Compound, Space group, System, Method, Remark, Result
m-zirconium dioxide, -, "F substituting for O, oxygen site having 3 zirconium neighbours, mean distance 2.09 Å, excess of spin-up over spin-down worth 0 μB at charge +1 and 1 μB at charge 0", HSE06, "from an extrapolated curve; such barriers missed their lab check, and real ones can be far lower", classical capture barrier from the configuration-coordinate curves (electron capture at charge +1) 0.07 eV; Marcus capture barrier (electron capture at charge +1) 0.10 eV
4H-silicon carbide, -, "C-Mg pair (C_i–Mg_Si), k-type Si site, M = 1 μB (q = +1), M = 0 μB (q = 0), metastable structure at q = 0", DD-r²SCAN, "it has rearranged away from the named sites; from an extrapolated curve; such barriers missed their lab check, and real ones can be far lower", classical capture barrier from the configuration-coordinate curves (hole capture at charge 0) 0.09 eV
β-gallium(III) oxide, -, "Mo substituting for Ga, 6-fold O-coordinated Ga site, mean distance 2.00 Å, total magnetic moment 0 μB for q = +3 and 1 μB for q = +2, metastable configuration for q = +3", HSE06, "the host also self-traps holes; such barriers missed their lab check, and real ones can be far lower", classical capture barrier from the configuration-coordinate curves (hole capture at charge +2) 0.00 eV; Marcus capture barrier (hole capture at charge +2) 0.00 eV
germanium-I, -, "F-S pair (F_i–S_Ge), net spin moment: 1 μB for charge 0, 0 μB for charge -1", DD-r²SCAN, "one charge is never the lowest (negative U); it has rearranged away from the named sites; one vibration describes it poorly; such barriers missed their lab check, and real ones can be far lower", classical capture barrier from the configuration-coordinate curves (electron capture at charge 0) 0.09 eV
cubic gallium arsenide, -, "vacancy-N pair (V_As–N_As), M_tot = 1 μ_B at q = 0, M_tot = 0 μ_B at q = -1, metastable state at q = 0", HSE06, "one charge is never the lowest (negative U); one vibration describes it poorly; such barriers missed their lab check, and real ones can be far lower", classical capture barrier from the configuration-coordinate curves (electron capture at charge 0) 0.02 eV
alpha-quartz silica, -, "vacancy-C pair (V_O–C_Si), M_tot = 0 μ_B at q = +2, M_tot = 1 μ_B at q = +1, metastable state at q = +1", HISS, "one charge is never the lowest (negative U); an unsure charge correction; such barriers missed their lab check, and real ones can be far lower", classical capture barrier from the configuration-coordinate curves (hole capture at charge +1) 0.62 eV; Marcus capture barrier (hole capture at charge +1) 0.71 eV
beta-Si3N4, P63/m, "Al on Si's site next to C on Si's site, net spin 1 μB at charge 0 and 0 μB at charge -1, in a metastable form at charge -1", DD-r²SCAN, "from an extrapolated curve; such barriers missed their lab check, and real ones can be far lower", classical capture barrier from the configuration-coordinate curves (hole capture at charge -1) 0.63 eV
zinc-blende gallium phosphide, -, "Ir substituting for Ga, M_tot = 0 μ_B at q = 0, M_tot = 1 μ_B at q = -1, metastable state at q = -1", DD-r²SCAN, "the spin is unsure; a lower electronic state was found; from an extrapolated curve; such barriers missed their lab check, and real ones can be far lower", classical capture barrier from the configuration-coordinate curves (hole capture at charge -1) 1.27 eV